charge-compensated wurtzite Al0.75Sc0.25N with 4.17% of the cation sites and 4.17% of the N sites vacant, zero pressure, one Al34Sc12N46 SQS by r2SCAN+rVV10 (remark: this method missed its lab check) -> squared thickness-mode coupling factor k_t² 25.6 %
Al0.75Sc0.25N (wurtzite), Mg content 8.33% and Si content 8.33% of cation sites, zero pressure, one Al28Sc12Si4Mg4N48 SQS by DFT (PBEsol) (remark: the same calculation in r2SCAN+rVV10 missed its lab check) -> squared thickness-mode coupling factor k_t² 18.3 %
wurtzite Al0.67Sc0.33N with Mg on 8.33% of the cation sites and Hf on 8.33% of the cation sites, stress-free, one quasi-random Al24Sc16Hf4Mg4N48 cell by r2SCAN meta-GGA (remark: the same calculation in r2SCAN+rVV10 missed its lab check) -> squared thickness-mode coupling factor k_t² 33.6 %
wurtzite GaN alloyed with Nd at 8.33% of the cation sites, zero pressure, one Ga44Nd4N48 SQS by HSE06 hybrid DFT (remark: not checked against measurements) -> squared thickness-mode coupling factor k_t² 2.6 %
AlN (wurtzite), Mg content 8.33% and Ge content 8.33% of cation sites, zero pressure, one Al40Mg4Ge4N48 SQS by DFT (PBEsol) (remark: the same calculation in r2SCAN+rVV10 missed its lab check) -> squared thickness-mode coupling factor k_t² 7.3 %
wurtzite GaN alloyed with Y at 4.17% of the cation sites, zero pressure, one Ga46Y2N48 SQS by DFT (PBEsol) (remark: not checked against measurements) -> squared thickness-mode coupling factor k_t² 2.1 %
wurtzite AlN with Sr on 4.17% of the cation sites and Si on 4.17% of the cation sites, stress-free, one quasi-random Al44Sr2Si2N48 cell by r2SCAN+rVV10 (remark: this method missed its lab check) -> squared thickness-mode coupling factor k_t² 6.4 %
GaN (wurtzite), Zn content 12.5% and Hf content 12.5% of cation sites, zero pressure, one Ga36Zn6Hf6N48 SQS by r2SCAN meta-GGA (remark: not checked against measurements) -> squared thickness-mode coupling factor k_t² 5.1 %